Calculated properties

formula  space group  method  lattice constant a [Å]  lattice constant b [Å]  lattice constant c [Å]
CdHg₆SeTe₆  Imm2  DFT-r2SCAN  4.605  32.22  6.513